DFT results

1. α-cristobalite SiO₂(101) bearing 4.9 single silanols per nm² plus 2.5 added HCl per nm², one impact of a neutral 50 eV Ar atom, incident along the normal, aimed at a point 0.1 Å from the highest Si atom, on a line that passes 1.16 Å from H 0.5 Å above the top and 0.81 Å from O 0.1 Å below the top, slab at 0 K: r2SCAN molecular dynamics (remark: the slab is thin for this impact; one trajectory, not a mean) kinetic energy of all atoms neither sputtered nor reflected at the end of the run (327 fs) 7.08 eV, net potential energy gained by the end of the 327 fs simulation 16.57 eV, cumulative energy removed by heat-bath damping at the end of the run (t = 327 fs) 24.52 eV
2. beta-Ga₂O₃, Mo(Ga) center, charge +2, spin 1/2, on the Ga site with 6 O at a mean 2.00 Å, about Cs symmetry, nucleus: O with 2 Ga at 1.89 to 2.07 Å and 1 Mo at 1.91 Å, 1.91 Å from the atom with the most spin, mean of 2 alike: PBEsol on HSE06 geometries isotropic ¹⁷O HFCC 2.84 MHz, electron–nuclear dipolar coupling constant T for ¹⁷O (A∥ = A_iso + 2T) -7.69 MHz, ¹⁷O quadrupolar coupling constant C_Q -2.03 MHz, Voronoi spin population of the atom 0.048 electrons
3. amorphous InGaZnO4 with 6.9 OH per nm², band of the Ga-O stretch of O bonded to Ga and Mo (mixed with the symmetric Mo-O stretch of O bonded to Ga and Mo; the lower in wavenumber of 2 such; one mode per cell) at the reacting site after the step O-H* + O-MoO2Cl* → (O)2MoO2* + HCl (earlier: MoO2Cl2 binds at O-H and loses Cl as HCl), 1.2 nm² cell: PBEsol (remark: such values missed their lab check in r2SCAN+rVV10; one small patch, and a learned potential made the glass; the product may have lower forms) harmonic frequency ω 464 cm^-1
4. wurtzite GaN [No. 186], Liᵢ-Mn(Ga), in its lowest form at each charge: HSE06 (remark: not checked against measurements) min eig(P_ij), elastic dipole tensor, q = +1, E_F − E_VBM = 0 (positive for expansion) 4.3 eV, intermediate principal value of the elastic dipole tensor (positive = expansive) for charge state +1, Fermi level at the VBM 7.0 eV, largest principal value of the elastic dipole tensor in charge state +1 with the Fermi level at the VBM (positive for lattice expansion) 11.4 eV
5. amorphous In-Ga oxide (In:Ga = 2:1), In atom (bonded to 5 O and 1 H; to 6 O without the defect; 2.28 Å from the defect) at an O vacancy holding one H (charge -1; as H on metal; the missing O was bonded to 2 In and 2 Ga; nearest metals In at 1.9 Å, Ga at 1.9 Å, Ga at 2.1 Å, In at 2.6 Å and Ga at 3.5 Å): HSE06 on r2SCAN geometries (remark: such values missed their lab check, which had only other elements; a learned potential made the glass; metals trap two of the electrons, and in HSE06 such forms are almost never as stable as charge +1) ¹¹⁵In NQCC (C_Q) -237 MHz
6. Al(CH₃)₂Cl* → Al(CH₃)₂* + Cl* on Al₃Ti(110), Al-terminated, 3.6 N(CH₃)₂ nm⁻² precoverage, 1.4 nm² cell: optB88-vdW//rev-vdW-DF2 (remark: the same calculation in rev-vdW-DF2 missed its lab check on clean surfaces' barriers; the layer rearranges into a higher form than its reference, and a lower one may exist; it binds differently on the clean surface; the clean surface's value is doubtful) transition-state destabilisation relative to the clean surface, both energies referenced to the gas (positive = less stable) 0.71 eV
7. an intermediate of the gas-phase ligand exchange TiF4 + SnCl4 → TiClF3 + SnCl3F, singlet, with both the old and the new bonds: ωB97X-D3(BJ) relative entropy at 298 K and 1 bar (vs. separated reactants) -142.9 J/(mol K), overall charge on the first reactant's atoms by Hirshfeld (stockholder) partitioning -0.10 e
8. rhombohedral LaAlO₃, Fᵢ center: r2SCAN with HSE06 band edges (remark: r2SCAN misplaces the host's 4f levels; a lower state may be missing; the host's gap may be too narrow; the carriers probably lie mostly on the host's atoms) (−1/+1) level relative to the valence band maximum 2.46 eV, (−1/+1) level's depth below the conduction band minimum 2.86 eV
9. transition state of the gas-phase reaction Hf(CH3)2Cp2 + Si(OH)3(Si(OH)3) → Hf(Si(OH)3)(CH3)Cp2 + Si(OH)3(CH3), singlet path, step 2 of 2; second reactant: a molecular model of an oxygen vacancy, which is an Si-Si bond; surface modeled: silica: ωB97X-D3(BJ) (remark: another of the model's groups binds in the highest saddle, which may lie too low) absolute value of the imaginary frequency 74 cm^-1, length of the extra hafnium-silicon bond connecting the two reaction partners 3.42 Å, Mayer bond order (MBO) of the additional Hf–Si bond linking the reactants 0.16, length of the extra hafnium-oxygen bond connecting the two reaction partners 2.16 Å, Mayer bond order (MBO) of the additional Hf–O bond linking the reactants 0.49, overall charge on the first reactant's atoms by Hirshfeld (stockholder) partitioning 0.22 e
10. Ru at the coincidence interface of W(001) with TiN(001), one solute atom per 0.80 nm², matched at 8:9 surface cells, rotated by 45°, TiN strained by -0.2% and -0.2%: PBEsol (remark: the same calculation in r2SCAN missed its lab check; an idealized interface, with no sites tried inside the TiN) Rice-Wang ΔW_sep per solute, solute retained on the cleaved W surface (< 0 embrittling) -0.27 eV
11. tantalum interstitial in amorphous Ni₅₀Zr₅₀, relaxed from the largest voids, mean over sites: PBEsol on r2SCAN geometries (remark: the same calculation in r2SCAN missed its lab check; a learned potential made the glass; single hops understate the barrier to diffusion) migration barrier of the lowest-energy single hop, relative to its starting site 1.32 eV
12. monoclinic ZrO2 [P21/c], Ga on Zr's site next to a vacancy of O, charge -2, spin 1/2, on the O site with 3 Zr at a mean 2.09 Å, about C1 symmetry, nucleus: Ga with 2 O at 1.93 to 2.14 Å, part of the defect, 2.99 Å from the atom with the most spin: r2SCAN on HSE06 geometries (remark: the isotropic part lacks core polarization; in a test radical the isotropic part was over 25% off the all-electron value) isotropic hf interaction constant a of ⁶⁹Ga -93.5 MHz, dipolar hyperfine coupling T(⁶⁹Ga) (A∥ = A_iso + 2T) 13.2 MHz
13. NbCl₅ on the Si-terminated (101̄2) surface of NbSi₂ precovered with 16.9 Nb/nm², 1.53 nm² cell: r2SCAN+rVV10//rev-vdW-DF2 (remark: the same calculation in rev-vdW-DF2 missed its lab check on clean surfaces; the surface itself rearranges; the layer rearranges into a lower form than its reference; an adsorbed state may be short-lived; it may split as it lands; the layer is metastable) binding energy to the surface (negative if bound) -7.20 eV
14. solid Lu(C9H15O2)3(bipy) (C9H15O2 has SMILES CC(C)C(=O)C=C([O-])C(C)C), molecular crystal, space group P-1, 4 formula units per primitive cell, hypothetical packing copied from the Er analogue: rev-vdW-DF2 (remark: this method missed its lab check on differences between like compounds; this functional's sublimation energies depend on the pseudopotentials) electronic energy change on sublimation (no vibrational terms) 188.4 kJ mol⁻¹, approximate solid-to-gas enthalpy change at 298 K (static energy change − 2RT) 183.5 kJ mol⁻¹, static sublimation energy without molecular relaxation 213.0 kJ mol⁻¹, energy change on relaxing an isolated molecule from its crystal geometry -24.5 kJ mol⁻¹
15. CuAu-type In₀.₅Ga₀.₅As, Be(Ga) center, an ordered alloy, in its lowest form at each charge: DD-r2SCAN (remark: not checked against measurements) min eig(P_ij), elastic dipole tensor, q = -1, E_F − E_VBM = 0 (positive for expansion) -6.4 eV, intermediate principal value of the elastic dipole tensor (positive = expansive) for charge state -1, Fermi level at the VBM -6.4 eV, largest principal value of the elastic dipole tensor in charge state -1 with the Fermi level at the VBM (positive for lattice expansion) -3.8 eV
16. the reaction Hf(CH3O)(MeCp)2(CH3)(NH2)* → Hf(CH3O)(MeCp)2(CH3)(NH)* + H* on Hf/N-terminated HfN(100): rev-vdW-DF2 (remark: this method missed its lab check; DFT didn't follow the whole path) transition-state energy relative to the adsorbed reactant 1.12 eV
17. corundum (Al₂O₃), Y(Al)-Y(Al), charge -1, spin 1/2, about C1 symmetry, nucleus: Y with 7 O at 2.09 to 3.02 Å, part of the defect, 3.25 Å from the atom with the most spin: HSE06 Voronoi spin population of the atom 0.257 electrons, integrated s spin density inside the atomic PAW sphere 0.010 electrons, l = 1 component of the spin population in the atom's PAW sphere 0.026 electrons, N_d↑ − N_d↓ in the atom's PAW sphere 0.259 electrons, f-electron spin density integrated over the atomic PAW sphere 0.010 electrons
18. an O vacancy with 2 N in place of 2 O beside it near the interface of amorphous HfO2 on amorphous In2O3, 6.5 Å into the amorphous In2O3 from interface 1: HSE06 (remark: one site in one model; involves a charge at which two N have bonded as N2 or its anion; the defect moves or rebonds away from this site; this method missed its lab check) Fermi contact coupling of 14N at the atom carrying the most spin, charge state +5 8.4 MHz
19. gas-phase abstraction Ru(cod)(CO)3 + NH2 → Ru(cyclo[CH2CH2CHCHCH2CHCHCH])(CO)3 + NH3, cod: 1,5-cyclooctadiene: r2SCAN-D4//ωB97X-D3(BJ) (remark: the same calculation in ωB97M-V missed its lab check on transition metals' reaction enthalpies) Δ_rH(298 K) -93.5 kJ mol⁻¹
20. TiN [Fm-3m], A step (close-packed, with a square microfacet) on the Ti-ended (111) surface, unreconstructed, one layer high, from the vicinal (223) surface with terraces 12.0 Å wide, second lowest-energy edge termination in PBEsol at midway chemical potentials, whose least coordinated atom is Ti with 3 neighbours, with 0.33 more N atoms per period than the crystal and its terraces would have, mean over the Ti atoms with 3 neighbours within 2.53 Å: PBEsol outward relaxation perpendicular to the vicinal surface relative to the bulk-terminated position -0.12 Å, mean bond-length relaxation (d − d_bulk)/d_bulk -4.2 %, centre of gravity of the occupied d states referenced to the Fermi energy -2.56 eV
21. hafnium interstitial in amorphous TiSi, relaxed from the largest voids, mean over sites: PBEsol on r2SCAN geometries (remark: not checked against measurements; a learned potential made the glass) solution energy relative to bulk Hf -0.17 eV
22. the aqueous oxidation of the Si-Ge bond of SiH2-Ge on an edge of a ten-atom cage cut from silicon and capped with H, as on a (100) face, with Si elsewhere (a cluster model of SiGe) by HO2⁻, 3 further explicit waters, etchant at 1 mol/L, multistep oxidation: LC-ωPBE-D3(BJ)/SMD//B3LYP-D4 (remark: this method missed its lab check) G(reactant complex) − G(separated reactants) at 25 °C 16.1 kJ mol⁻¹, G(TS1) − G(separated reactants) for Si–O formation at 25 °C 45.1 kJ mol⁻¹, ΔG of the adduct intermediate with respect to the separate reactants at 25 °C 28.0 kJ mol⁻¹, Gibbs free energy of TS2 (Ge–O bond formation, Si–Ge and O–O bond cleavage) relative to the separated reactants at 25 °C 82.4 kJ mol⁻¹, Gibbs energy ΔG of the post-reactive complex relative to the reactants at infinite separation (25 °C) -370.7 kJ mol⁻¹
23. β-SiC, B(Si)-B(C), 3C polytype, charge +1, spin 1/2, about Cs symmetry, nucleus: B with 3 C at 1.64 Å, part of the defect, 2.51 Å from the atom with the most spin: r2SCAN on HSE06 geometries (remark: probably depends on the cell's size; in a test radical the isotropic part was over 25% off the all-electron value) ¹¹B isotropic HFCC -1.81 MHz, ¹¹B anisotropic hyperfine constant b (A∥ = a + 2b) -0.45 MHz
24. Ta [No. 229], interstitial He at the 1/2⟨111⟩ screw dislocation, Burgers vector 1/2⟨111⟩, line along ⟨111⟩, one defect per 8.5 Å of line: r2SCAN on PBEsol geometries (remark: this method missed its lab check) segregation energy to the dislocation, sign chosen so that positive means attraction 0.03 eV
25. HfO₂ (hafnium oxide) [No. 29], Lu(Hf) center, charge +1, spin 1, about C1 symmetry: r2SCAN on HSE06 geometries (remark: a lower, rearranged state exists; the electron may be partly the host's own) spin population summed over all Hf atoms -0.08 electrons, spin population summed over all Lu atoms 0.01 electrons, spin population summed over all O atoms 2.06 electrons
26. SiH₃SiH₂SiH₂/C54-TiSi₂(111) (Si termination, CH₃CH(CH₃)O precoverage 4.4 nm⁻²), 1.36 nm² cell: RPBE//rev-vdW-DF2 (remark: the same calculation in rev-vdW-DF2 missed its lab check on clean surfaces; the surface itself rearranges; the layer rearranges into a higher form than its reference, and a lower one may exist; the layer has a lower arrangement that the search missed; the search may have missed a lower arrangement of the layer) formation energy referenced to gas-phase SiH₄ and H₂ 2.22 eV, ΔΔE_ads vs. clean surface (positive = weaker binding) 1.79 eV
27. (110) RuAl with 1.0 Cl nm⁻² on its terrace, etch step *Ru + *Cl → RuCl(g) (the Ru is an adatom, and takes Cl from the terrace), 1.00 nm² cell: r2SCAN+rVV10 (remark: r2SCAN+rVV10's magnetism here may be an artefact) atomic charge of the reacting Al atom at the transition state from Bader analysis 2.14 e, atomic charge of the reacting Cl atom at the transition state from Bader analysis -0.64 e
28. the reaction Si3H8* + I* → SiH3SiH2SiH2* + HI* on Mo/Si-terminated tetragonal MoSi2(110): RPBE//rev-vdW-DF2 (remark: not checked against measurements; an adsorbate has partly split; a bond is so stretched that an adsorbate may be little more than its pieces) energy change of the surface reaction, each species adsorbed on its own 1.07 eV
29. CH2OH adsorbed on Ir(111) precovered with 2.9 PF3 per nm², 1.03 nm² cell: r2SCAN+rVV10//rev-vdW-DF2 (remark: the same calculation in rev-vdW-DF2 missed its lab check on clean surfaces) reaction energy to form it from the gases CH₄, H₂O and H₂ 0.67 eV, ΔΔE_ads vs. clean surface (positive = weaker binding) -0.01 eV
30. W(CO)₃ on W(110): RPBE//rev-vdW-DF2 (remark: the same calculation in rev-vdW-DF2 missed its lab check) formation energy relative to W(s), CH₄(g), H₂O(g) and H₂(g) 4.23 eV
31. amorphous oxide of In and Zn in the atomic ratio 1:2, O atom (bonded to 2 In and 2 Zn; 2.69 Å from the defect) at interstitial H (charge -1; as a hydroxyl; nearest metals Zn at 2.2 Å, In at 2.5 Å, Zn at 2.5 Å, Zn at 2.6 Å and Zn at 2.7 Å): HSE06 on r2SCAN geometries (remark: such values missed their lab check; a learned potential made the glass; it may ionize in a larger cell; metals trap two of the electrons, and in HSE06 such forms are almost never as stable as charge +1; includes a lasting rearrangement of the glass) ¹⁷O NMR quadrupolar coupling parameter C_Q 2.49 MHz
32. polar o-ZrO₂ co-doped on the cation sublattice with Sr (6.25%) and Nb (12.5%), stress-free, one quasi-random Zr26Nb4Sr2O64 cell, uniform polarization reversal with oxygen crossing the cation planes, through Pbcm: r2SCAN+rVV10 (remark: this method missed its lab check; real films switch at far lower fields) E_c (intrinsic, max. path slope, forward) 12.2 MV/cm, intrinsic E_c from the steepest slope of the path (backward) 14.8 MV/cm